DFT results

tetragonal Ti3TaNb4Ru8 intermetallic in P4mm, #99 | PET-OMat-S (machine-learned potential) (remark: without LO-TO splitting) | ω_max(Γ) 284 cm^-1